Computed values

CHCCH adsorbed on the Ru (10-11) facet
functional: rev-vdW-DF2
shortest bond from adsorbate C to surface Ru: 2.09 Å
C-H bond length within the adsorbate: 1.10 Å
longest C-C bond length within the adsorbate: 1.41 Å